| Compound | Symmetry | System | Functional | Result |
|---|---|---|---|---|
| Ge2V3C3Sn2 | P3m1 | - | MS2 | net magnetic moment μ 0.56 μB/atom |
| NdAuPb | P6_3mc | in the unit cell of NdAuSn | DFT (PBEsol) | average nearest-neighbor distance ⟨d_NN⟩ 2.891 Å; avg. NN distance at the Pb site (3 neighbors) 2.802 Å |
| InGaNSb | R3m | under biaxial strain of +2% in the (0001) plane | DFT (PBEsol) | unit cell dimension a 3.949 Å; c lattice constant 19.48 Å; density 6.066 g/cm3; average nearest-neighbor distance ⟨d_NN⟩ 2.194 Å; shortest center-to-vertex distance in the N coordination polyhedron 1.932 Å; d_max from N to its first coordination shell 1.932 Å |
| nitratine (NaNO3) | R-3c | under an applied pressure of 1.5 GPa | DFT (PBE) | volumetric change -5.122 % |